When the reaction AsH3(g) + CH3* → AsH2* + CH4(g) (exchange with a surface group; the molecule's H atom bonds to the surface group's C atom, and the rest of the molecule stays on the surface) at a surface In atom on otherwise clean InAs(110) (a neighbouring As bears H, 1.57 nm² cell) is calculated with r2SCAN+rVV10, the d(H–C) at the TS (bond formed) is 1.51 Å, the R(As-H) in the transition-state geometry, bond broken is 1.78 Å, the R(In-C) in the transition-state geometry, bond broken is 2.36 Å and the lower bound on the imaginary mode frequency at the first-order saddle point is 1127 cm-1.